DFT results

Task: estimate the HSE06 on r²SCAN geometries result for an In atom (bonded to 6 O at 2.06 to 2.43 Å) in amorphous InGaO_x (In/Ga = 1/1) (defect-free, quenched sample 2) (remark: such values missed their lab check, which had only other elements; a learned potential made the glass).
Answer: indium-115 quadrupolar coupling C_Q -221 MHz

Q: What does ωB97M-V//ωB97X-D3(BJ) give for the gas-phase fragmentation of GaO(OH)⁺ to O⁺ and neutral Ga(OH) (remark: not checked against measurements)?
A: The energy change on dissociation at 0 K is 6.97 eV.

Q: What does r²SCAN+rVV10 give for a substrate-free ZrO2 film 5 cation layers thick, cut parallel to the (100) plane of the antipolar Pbca crystal (indexed on a 10.1 × 5.3 × 5.1 Å cell, bare) (remark: not checked against measurements; it may have no barrier to the lower form; only metastable; the k-mesh can miss a band edge)?
A: The electron affinity (EA) from the bulk conduction band minimum, higher-vacuum-level face is 3.40 eV and the bulk-referenced electron affinity (lower-vacuum-level side) is 3.33 eV.

Task: estimate the r²SCAN + spin-orbit coupling + Boltzmann transport with a constant mean free path result for cubic Laves phase Al2Lu [Fd-3m] (r2SCAN structure) (remark: not checked against measurements).
Answer: transverse orbital magnetoresistance ratio averaged over three axes for field times mean free path of 100 T nm 1.4 %, transverse orbital magnetoresistance ratio averaged over three axes for field times mean free path of 1000 T nm 43 %, orbital LMR at B × MFP = 100 T nm (mean of three axes) 0.98 % and orbital LMR at B × MFP = 1000 T nm (mean of three axes) 24 %

Q: What does RPBE ΔSCF on r²SCAN+rVV10 geometries give for a Br atom (bonded to 2 Ru and Al of the surface; one of 2 alike) of reacted SiBr4 (split into BrSi (on Ru), 2 × Br (on Al and Ru) and Br (on Ru)) on bare RuAl(110) (coverage 1.00 per nm²) (remark: not checked against measurements; other products may be lower)?
A: The ΔBE(Br 3d5/2) vs. Br bonded to Si in SiBr4(g) (adsorbate-free surface work function Φ added) is -2.73 eV.

Task: estimate the rev-vdW-DF2//r²SCAN+rVV10 result for 1,2-ethanedithiol adsorbed on amorphous SiO2 with 4.1 OH per nm² (1.45 nm² cell) (remark: not checked against measurements; one patch of a glass that a learned potential made; the slab has a lower form).
Answer: adsorption energy of the intact molecule, negative when bound -0.89 eV

Task: estimate the r²SCAN result for the C54-TiSi2(001)/C54-TiSi2(001) interface containing Cl at an areal density of 6.8 × 10¹⁴ atoms/cm² (listed from the bottom up, close-packed rows parallel, with a the shortest axis and c the longest) (remark: an idealized interface; a lower structure may exist).
Answer: average net charge of the interlayer's chlorine atoms from Bader partitioning -0.70 e, shortest chlorine-silicon distance 2.99 Å and shortest chlorine-titanium distance 2.34 Å

Q: What does harmonic transition-state theory on r²SCAN+rVV10//rev-vdW-DF2 give for *H2O + *Cl → *HCl + *OH on Ru(0001) (remark: the same calculation in rev-vdW-DF2 missed its lab check on barriers; only an estimate, as no saddle converged)?
A: The log₁₀(k1/s⁻¹), forward step, per site with θ = 1 for each adsorbed reactant, T = 200 °C is -2.1, the log₁₀(k1/s⁻¹), forward step, per site with θ = 1 for each adsorbed reactant, T = 300 °C is 0.6, the log₁₀(k1/s⁻¹), forward step, per site with θ = 1 for each adsorbed reactant, T = 400 °C is 2.5 and the log10(k_rev/s⁻¹) at 300 °C, per site at unit coverages is 13.0.

Q: What does rev-vdW-DF2 on r²SCAN+rVV10 geometries give for one H2O molecule in hydrogenated amorphous silicon carbonitride (SiCN:H) with 21% H (modelled as Si46N32C26H28) (at one cell's lowest site, centred 1.9 Å from the nearest atom of the undisturbed glass, closest contact H to H 1.59 Å) (remark: not checked against measurements; the glass is a bond-switching model; for the intact gas, which may also react with the glass)?
A: The solution energy (relative to the free gas, negative if bound) is -0.50 eV.

Task: estimate the LAK on r²SCAN geometries result for an O atom (bonded to 1 In, 1 Ga and 1 Zn; 2.96 Å from the defect) at an O vacancy holding one H (charge -1; as H on metal; the missing O was bonded to 2 Ga and 1 Zn; nearest metals Zn at 1.5 Å, Ga at 1.7 Å, Ga at 2.1 Å, In at 3.3 Å and In at 3.8 Å) in a-InGaZnO4 (low density, 5.24 g/cc) (remark: such values missed their lab check; a learned potential made the glass; metals trap two of the electrons, and in HSE06 such forms are almost never as stable as charge +1).
Answer: C_Q(¹⁷O) 4.76 MHz

Task: estimate the r²SCAN+rVV10 result for the reaction Si-H + H2O → Si-OH + H2 of one molecule with one Si-H bond in hydrogenated a-SiCN containing 39 atom % H (Si36N22C28H54 supercell) (at one 1.48 Å bond picked for a low product, with the attacked Si bonded to 2 H, 1 N and 1 C, and the leaving H to 1 Si, at the transition state) (remark: the glass is a bond-switching model).
Answer: Bader charge on the attacked Si atom 2.89 e, net Bader charge on the departing H -0.56 e, Bader charge of the molecule-derived O -1.32 e and AIM charge on the hydrogen atom being transferred 0.49 e

Q: What does optB88-vdW//rev-vdW-DF2 give for the reaction 2 Ir(CH2CHCH2)(CO)3(g) + 9 Al(CH3)3(g) → Ir2Al9(s) + 33/2 C2H2(g) + 6 CO(g) + 29 H2(g) (remark: this method missed its lab check, putting depositions too far uphill)?
A: The ΔE_rxn (electronic) is 47.60 eV, the ΔrG at 200 °C, pi = 1 bar for every gas is 18.79 eV, the ΔrG at 300 °C, pi = 1 bar for every gas is 14.05 eV and the ΔrG at 400 °C, pi = 1 bar for every gas is 9.25 eV.

Q: What does rev-vdW-DF2//r²SCAN+rVV10 give for the reaction H* + Cl* → HCl(g) (recombinative desorption) at the two atoms of one dimer (Ge-H and Sn-Cl) on H/Ge(001)-(2×1), H-covered everywhere but the reaction site (2.56 nm² cell) (remark: r2SCAN+rVV10 missed its lab check on barriers)?
A: The Ea is 1.42 eV, the Eb,rev referenced to the adsorbed products is 0.08 eV and the ΔE‡_overall, largest rise from any state to a subsequent one, desorption step included is 1.53 eV.

Q: What does ωB97X-D3(BJ) give for gaseous ClF2 (name: chlorine difluoride)?
A: The Cl partial atomic charge (Hirshfeld) is 0.30 e, the net charge on each F atom from Hirshfeld population analysis is -0.15 e, the Hirshfeld spin density on Cl is 0.52 and the Hirshfeld atomic spin population of each F is 0.24.

Q: What does PBEsol + Landauer transport give for W substituting for Al at the Σ3 (112)[1-10] symmetric tilt grain boundary in CsCl-type NiAl (4.98 solute atoms per nm²) (remark: the same calculation in r2SCAN missed its lab check on pure metals' clean boundaries; the solute changed the boundary's structure; may not be converged)?
A: The impurity-induced excess boundary resistance (resistance × area) is 1.16 fΩ m², the Sharvin-corrected specific resistance is 1.44 fΩ m², the average electron reflection coefficient is 60.2 % and the G/A (Landauer) is 0.4176 ×10¹⁵ S/m².

Q: What does r²SCAN+rVV10 give for a free-standing θ-Al2O3(001) slab (C2/m) with 6 cation layers (indexed on a 11.8 × 2.9 × 5.6 Å cell, 2×1 cell, with 1 × (O replaced by 2 F) on each face per 34 Å² cell) (remark: not checked against measurements)?
A: The interlayer relaxation between cation layers 1 and 2 relative to the bulk (numbered from the surface, averaged over both faces) is 0.5 %, the interlayer relaxation between cation layers 2 and 3 relative to the bulk (numbered from the surface, averaged over both faces) is 0.1 % and the interlayer relaxation between cation layers 3 and 4 relative to the bulk (numbered from the surface, averaged over both faces) is 0.1 %.

Task: estimate the ωB97M-V//ωB97X-D3(BJ) result for the reactant complex of the gas-phase abstraction Rh(EtCp)(chd) + H → Rh(cyclo[C(CH2CH2)CHCHCHCH])(chd) + H2 (doublet; chd: 1,3-cyclohexadiene) (remark: not checked against measurements).
Answer: enthalpy at 298 K with respect to the infinitely separated reactants -116.7 kJ/mol

Task: estimate the DD-RSH-CAM result for lead-site germanium (Ge_Pb) in tetragonal lead titanate [P4mm, No. 99].
Answer: (2+/0) thermodynamic transition level above the valence band edge 1.55 eV and (2+/0) thermodynamic transition level below the conduction band edge 2.33 eV

Q: What does rev-vdW-DF2 give for an ordered monolayer of the phosphonic acid C11H23O3P (R-PO(OH)2 → RPO3H* + ½ H2, R = undec-10-enyl) on clean molybdenum (110) surface (3.58 molecules per nm², 1 per cell) (remark: this kind of calculation missed its lab check; such tilts were far too large)?
A: The inclination of the molecular tails to the surface normal is 52 °.

Task: estimate the rev-vdW-DF2 result for the reaction Ti(CH3NCH2)(N(CH3)2)Cl2* → Ti(N(CH3)2)Cl2* + CH3NCH2* on N/Ti-terminated TiN(100) (remark: this method puts whole depositions too far uphill).
Answer: ΔEr (each adsorbed species calculated separately) 1.05 eV

Task: estimate the RPBE on r²SCAN geometries result for Al_i in amorphous WN (relaxed from the largest voids, mean over sites) (remark: the same calculation in r2SCAN missed its lab check; a learned potential made the glass; other atoms move most in some hops; some hops don't start from their lowest state; single hops understate the barrier to diffusion).
Answer: minimum migration energy for one hop 1.28 eV and solution energy at the saddle point of the lowest-barrier hop, relative to bulk Al 0.88 eV

Task: estimate the PBEsol on HSE06 geometries result for a vacancy of Ga next to a vacancy of N in wurtzite GaN [P63mc] (charge -1, spin 1/2, about C1 symmetry, nucleus: Ga with 4 N at 1.92 to 1.96 Å, 1.92 Å from the atom with the most spin, the higher in isotropic coupling's size of 2 such).
Answer: ⁶⁹Ga quadrupole coupling constant 11.0 MHz and N↑ − N↓ in the atom's Voronoi cell -0.001 electrons

Q: What does PBEsol ΔSCF on r²SCAN+rVV10 geometries give for pristine anatase TiO2(001) (remark: the real surface's full reconstruction is left out; the substrate's Ti line converged slowly; its calibration, in a metal, may not carry over)?
A: The Ti 2p3/2 core-electron binding energy (CEBE) in the slab interior at ~4 Å depth, referred to vacuum and anchored to one measured line is 462.51 eV.

Task: estimate the PBEsol result for the palladium interstitial (Pd_i) in zinc blende Si0.5Ge0.5 (an ordered alloy, in the lowest form on its migration path) (remark: not checked against measurements).
Answer: relaxation volume of the defect with charge 0 9.8 Å^3

Q: What does PBE0-D3(BJ)//ωB97X-D3(BJ) give for the gas-phase dissociative electron attachment e⁻ + ZnEt(NEtMe) → Zn(NEtMe)⁻ + C2H5 (remark: not checked against measurements)?
A: The thermochemical threshold at 0 K is 1.57 eV.

Q: What does PBE0-D3(BJ)//ωB97X-D3(BJ) give for the gas-phase ion-pair formation e⁻ + RhBr(CO)2 → Rh(CO)2⁺ + Br⁻ + e⁻ (remark: not checked against measurements; a ground state's spin is unsure)?
A: The thermochemical threshold at 0 K is 7.79 eV.

Q: What does LDA give for tetragonal (P42/nmc) Hf0.5Zr0.5O2 with Ba on 3.12% of the cation sites and compensating vacancies on 1.56% of the O sites (clamped to the polar phase's (111) plane at +1% biaxial strain, in its own lowest orientation, one quasi-random Zr16Hf15BaO63 cell) (remark: not checked against measurements; the tetragonal cell is distorted, and is tetragonal only on average)?
A: The calculated band-gap energy (counting any defect levels) is 3.7 eV.

Task: estimate the r²SCAN result for the Σ29 (520)[001] symmetric tilt grain boundary in diamond-cubic Ge (remark: may depend on the cell's size).
Answer: d_min(Ge-Ge) 2.40 Å

Q: What does HSE06 give for C on Si's site next to interstitial H in diamond cubic Si [Fd-3m] (net spin 0 μB at charge +1 and 1 μB at charge 0) (remark: such barriers missed their lab check, and real ones can be far lower)?
A: The classical barrier to hole trapping by the defect in charge state 0, from configuration-coordinate curves is 0.03 eV and the Marcus-theory energy barrier to hole capture, initial charge 0 is 0.05 eV.

Task: estimate the r²SCAN on HSE06 geometries result for oxygen-site carbon (C_O) in B1 magnesium oxide (charge -1, spin 1/2, about D3d symmetry, nucleus: O with 6 Mg at 2.10 to 2.11 Å, 5.95 Å from the atom with the most spin, mean of 6 alike).
Answer: CQ(¹⁷O) 0.10 MHz and N↑ − N↓ in the atom's Voronoi cell 0.001 electrons

Task: estimate the LDA result for oxygen-deficient ferroelectric o-phase Hf0.25Zr0.75O2 (Pca2_1), uncompensated, O-site vacancy fraction 4.69% (stress-free, one quasi-random Zr24Hf8O61 cell, single domain, axis 1 the long one and 3 along the polarization as counted from fluorite) (remark: not checked against measurements).
Answer: piezoelectric charge constant d33 -6.7 pm/V, piezoelectric charge constant d31 0.3 pm/V, piezoelectric charge constant d32 -2.2 pm/V, piezoelectric charge constant d15 -1.7 pm/V, piezoelectric charge constant d24 8.3 pm/V and effective piezoelectric coefficient d33,f of a clamped film along c -7.42 pm/V

Q: What does r²SCAN+rVV10 give for the reaction Si-N + NH3 → Si-NH2 + H-N of one molecule with one Si-N bond in a-Si2N2O (lowest found in a search over such bonds) (remark: barely checked against measurements; a learned potential made the glass; probably about 0.2 eV too low, to judge by coupled cluster on molecules)?
A: The relative TS energy ΔETS (w.r.t. the gas-phase reactant and guest-free glass) is 0.04 eV.